Calculations on interstitial Al inside the layer in free-standing monolayer 2H-WS2 with r2SCAN+rVV10 (remark: the same atoms are lower as another defect; not checked against measurements) yield a formation energy when neutral (from fcc Al) of 5.33 eV.